First-principles data

Calculations on antiferroelectric orthorhombic NaNbO3 (Pbcm) with r2SCAN (remark: without LO-TO splitting) yield a highest Γ-point phonon frequency of 915 cm⁻¹.
With r2SCAN, we obtain for Ac2O7Ti2 (Imma) a ΔEf of -3.49 eV atom⁻¹.
Calculations on F5O7Ta4 (C2/m) with r2SCAN yield a vF (rms) of 4.09 10⁵ m/s.
Calculations on Cs2SiSrTe4 (P212121) (temperature: 300) with Boltzmann equation in PET-MAD, on a structure that the potential relaxed and DFT didn't yield an isotropic average of the lattice thermal conductivity κl at room temperature from MLP-based BTE calculations of 0.22 W/m-K, a highest principal lattice thermal conductivity at room temperature from the Peierls–Boltzmann equation with a machine-learned force field of 0.24 W/m-K, a smallest eigenvalue of κ_lat (ML potential, phonon BTE, T = 300 K) of 0.20 W/m-K, a ratio of maximum to minimum directional lattice thermal conductivity at room temperature from the Boltzmann transport equation with a machine learning interatomic potential of 1.23, an orientation-averaged phonon thermal conductivity at room temperature excluding phonon-isotope scattering (BTE with MLIP force constants) of 0.22 W/m-K and an average fractional linewidth Γ/ω at room temperature from the phonon BTE with an ML potential of 7.03 %.
With HSE06 with spin-orbit coupling where it matters, over all directions, we obtain for α-SeSn (Pnma) (carriers: electrons) a conduction-band effective mass of 0.15 mₑ.
Calculations on the (21-30) facet of ErHgSn (P63mc) with r2SCAN yield an E_surf of 0.66 J/m^2.
Calculations on La3YW4B16 (Pm) with r2SCAN yield a bulk modulus of 209 GPa.
Calculations on Ba2GaY (Cmcm) (start: r²SCAN) with G₀W₀@r2SCAN yield a τe at 2 eV (G₀W₀) of 2.3 fs, an electron IMFP at 2 eV (G0W0) of 0.5 nm, a G0W0 hole lifetime at 2 eV of 1.3 fs, an inelastic scattering length of holes at 2 eV in the G0W0 approximation of 0.5 nm and an electron IMFP at 5 eV (G0W0) of 0.2 nm.
Calculations on Be2Cu (I4/mmm) with r2SCAN yield a ΔEf of -0.08 eV atom⁻¹.
With r2SCAN, we obtain for BaIn4Se7 (Pc) (temperature: 300) a κL along c at room temperature (r2SCAN-BTE) of 0.33 W/m-K.
Calculations on Cs2TlPbF6 (Fm-3m) with r2SCAN+rVV10 yield a signed spin polarisation of the current (majority +, minority −) of 0.00 %, a vF (rms) of 4.05 10⁵ m/s, a lowest plasma frequency ωp along any direction of 2.23 eV, a ρλ figure of merit of 41.4 10⁻¹⁶ Ω m², a minimum ρλ over the transport axes of 41.4 10⁻¹⁶ Ω m² and a ρ × λ (worst-case axis) of 41.4 10⁻¹⁶ Ω m².
Calculations on AlB2O6Ti (C2/c) with r2SCAN+U, Reuss's bound at 300 K yield a bulk modulus at room temperature (Reuss average, r2SCAN+U) of 209.1 GPa.
Calculations on BeCo2O4 (Fd-3m) (temperature: 300, mass of: Be, mass: 30.0) with Boltzmann equation in r2SCAN+U, with Be's mass set to 30 yield a coherence fraction κC/κL at room temperature (r2SCAN+U, BTE, one element's mass changed) of 0.87 %, a relative contribution of four-phonon processes to the scattering of heat-carrying modes at room temperature, from the r²SCAN+U Boltzmann transport equation with the atomic mass of one element modified of 2.5 %, a Λ50 at room temperature (phonon BTE, r2SCAN+U, mass of one element changed) of 145.5 nm, a κL along a at room temperature (r2SCAN+U BTE, one element's mass changed) of 69.04 W/m-K, a b-axis κL at room temperature (r2SCAN+U, phonon BTE, one element's mass altered) of 69.04 W/m-K and a lattice thermal conductivity along the c axis at room temperature (BTE, r2SCAN+U, one element's mass altered) of 69.04 W/m-K.
Calculations on BiInNi2Zr2 (I-42d) (temperature: 900, bands: hse06, carriers: electrons, doping: 19) with perturbation theory (r2SCAN) yield an electronic contribution to the dielectric constant as entered in AMSET of 21.2.
With r2SCAN, we obtain for Cd4In6Sb12Te (I-43m) a ΔEf of -0.12 eV atom⁻¹.
Calculations on the (11-20) surface of Cr4Al (R-3m) with r2SCAN yield an E_surf of 2.41 J/m^2.